First-principles data

Compound & Space group & Case & Theory & Remark & Result \\
\hline
Cd2SnSe4 & I-42m & substitutional Au on the Cd site, 1 in 10 & r2SCAN & - & net spin moment of the cell 1 μB; largest spin moment on one atom 0.226 μB \\
ScAlN2 & Pm & neutral Al vacancy (site 4 of 4), 32-atom cell & r2SCAN+D3(BJ) & - & net spin moment of the cell 3 μB; largest spin moment on one atom 0.593 μB \\
SnAt2 & - & In substituting for Sn in a sheet, 1 in 12 & r2SCAN & - & net spin moment of the cell 1 μB; largest spin moment on one atom 0.323 μB \\
Ga2S2Te & I41md & Ca substituting for Ga, 25% Ca & r2SCAN+SOC & - & net spin moment of the cell 0.969 μB; largest spin moment on one atom 0.289 μB; largest orbital moment on one atom, in size 0.022 μB \\
1T-PtS2 & - & substitutional Fe on the Pt site, 1 in 9 & rVV10 & doubtful: the moment doesn't fit the electron count, so bands are partly filled on this k-mesh & net spin moment of the cell 1.481 μB; largest spin moment on one atom 1.230 μB \\
HgIn4P4S & R3m & substitutional As on the S site, 1 in 4 & r2SCAN+D3(BJ)-ATM & doubtful: the moment doesn't fit the electron count, so bands are partly filled on this k-mesh & net spin moment of the cell 0.556 μB; largest spin moment on one atom 0.148 μB \\
YTiSi2O7 & C2 & neutral interstitial Ti, 33-atom cell & TASK & - & net spin moment of the cell 5 μB; largest spin moment on one atom 1.376 μB \\
SrTi2O5 & C2 & neutral Ti vacancy (site 3 of 3), 48-atom cell & HSE06 & doubtful: two programs disagree under PBEsol & net spin moment of the cell 4 μB \\
Sr2SnO4 & P4_2/ncm & substitutional Au on the Sn site, 1 in 4 & TASK & - & net spin moment of the cell 1.006 μB; largest spin moment on one atom 0.403 μB \\
LiScNiSi & F-43m & neutral Li-on-Si antisite, 32-atom cell & MS2 & - & net spin moment of the cell 1.074 μB; largest spin moment on one atom 0.103 μB \\
Ba4SrAu & P2_1/m & substitutional Ga on the Au site, 1 in 4 & LDA & - & net spin moment of the cell 0.000 μB; largest spin moment on one atom 0.000 μB \\
Al2WO6 & P-31m & neutral Al vacancy, 27-atom cell & PBEsol & - & net spin moment of the cell 2.969 μB; largest spin moment on one atom 0.179 μB \\